Calculated properties

1. cubic CuI(100) grown on tetragonal CdSnP₂(100), fit 3: r2SCAN+rVV10 with dielectric-dependent hybrid r2SCAN band edges (remark: not checked against measurements) valence band offset of CuI with respect to CdSnP₂ -0.50 eV, conduction band offset of CuI with respect to CdSnP₂ 1.15 eV